DFT results

According to BLYP, ordered Hf0.25Zr0.5Ti0.25N (Cccm, orthorhombic) has a volume of 11.9 Å³/atom.